compound, symmetry, system, theory, remark, result
wurtzite gallium nitride, -, "defect pair of Si replacing Ga and Fe replacing Ga (SiGa–FeGa), charge +1, C1 symmetry, local vibrational mode: the highest of 7, mainly a stretch of N-Si", r2SCAN, may lie within the host's longitudinal optical band, isotope shift of the harmonic wavenumber (³⁰Si in place of ²⁸Si at the defect's Si) -5.0 cm-1; isotope shift of the harmonic wavenumber (¹⁵N in place of ¹⁴N at an N 1.77 Å from the defect's Si) -16.8 cm-1
4H-SiC, P63mc, "O on C's site next to interstitial O, 4H polytype, charge +2, Cs symmetry, local vibrational mode: the highest of 2, an asymmetric C-O-Si stretch", r2SCAN, -, isotope shift of the harmonic wavenumber (¹⁸O in place of ¹⁶O at both of the defect's O) -45.8 cm-1
corundum (alumina), -, "defect pair of a native O interstitial and C replacing Al (O_i–C_Al), charge +2, C1 symmetry, local vibrational mode: the 5th highest of 5", r2SCAN, "its lab check passed, but had no case like this; may lie within the host's longitudinal optical band", isotope shift of the harmonic wavenumber (¹⁸O in place of ¹⁶O at the defect's O) -8.4 cm-1
baddeleyite-type hafnium oxide, -, "defect pair of Si replacing Hf and N replacing O (SiHf–NO), charge +3, at a 3-fold site of O, C1 symmetry, local vibrational mode: the only one", r2SCAN, "its lab check passed, but had no case like this", isotope shift of the harmonic wavenumber (¹⁵N in place of ¹⁴N at the defect's N) -19.5 cm-1; isotope shift of the harmonic wavenumber (³⁰Si in place of ²⁸Si at the defect's Si) -1.2 cm-1; isotope shift of the harmonic wavenumber (¹⁸O in place of ¹⁶O at an O 1.42 Å from the defect's N) -14.4 cm-1
β-silicon nitride, -, "defect pair of P replacing Si and B replacing Si (PSi–BSi), charge 0, C1 symmetry, local vibrational mode: the 2nd highest of 6, mostly of atoms other than the defect's P and B, in a phonon gap", r2SCAN, "its lab check passed, but had no case like this", isotope shift of the harmonic wavenumber (¹⁵N in place of ¹⁴N at an N 1.69 Å from the defect's P) -17.0 cm-1
diamond cubic silicon, -, "defect pair of a substitutional Sn atom and a substitutional N atom (SnSi–NSi), charge 0, C3v symmetry, local vibrational mode: the only one, 2-fold degenerate", r2SCAN, -, isotope shift of the harmonic wavenumber (¹⁵N in place of ¹⁴N at the defect's N) -15.7 cm-1
low quartz (silica), -, "defect pair of the H interstitial and C replacing Si (H_i–C_Si), charge -1, C1 symmetry, local vibrational mode: the highest of 6, mainly a stretch of C-H", r2SCAN, -, isotope shift of the harmonic wavenumber (D in place of the defect's H) -770.2 cm-1; harmonic H/D wavenumber ratio (D in place of the defect's H) 1.344; isotope shift of the harmonic wavenumber (¹³C in place of ¹²C at the defect's C) -11.1 cm-1
monoclinic ZrO2, P21/c, "interstitial H next to interstitial O, charge +1, at a 3-fold site of O, C1 symmetry, local vibrational mode: the 2nd highest of 3, shared by the defect's O and H", r2SCAN, "its lab check passed, but had no case like this", isotope shift of the harmonic wavenumber (D in place of the defect's H) -0.9 cm-1; harmonic H/D wavenumber ratio (D in place of the defect's H) 1.001; isotope shift of the harmonic wavenumber (¹⁸O in place of ¹⁶O at the defect's O) -26.1 cm-1; isotope shift of the harmonic wavenumber (¹⁸O in place of ¹⁶O at an O 1.48 Å from the defect's O) -25.8 cm-1